Calculated properties

According to r²SCAN, AlGeW (Fdd2, no. 43) has a real part of the relative permittivity at 633 nm of 17 and an absorptive part ε$_{2}$ of the complex permittivity for 633 nm light of 20.